Q: What does GGA-PBEsol give for As_C (site 2 of 3) in 6H-SiC (4.17% As doping)?
A: The lattice constant a is 3.109 Å, the lattice constant c is 15.26 Å, the mean distance from the doped site to its 4 nearest neighbours is 2.213 Å and the change in volume per atom is 3.066 %.

Q: What does GGA-PBE give for Co3O4 (I41/amd) (remark: doubtful)?
A: The lattice constant a is 5.682 Å and the lattice constant c is 8.031 Å.